Compound  Space group  Theory  Density of states within about 0.2 eV of the Fermi level [states/eV per atom]
BaHfAs2  R-3m  r2SCAN  0.127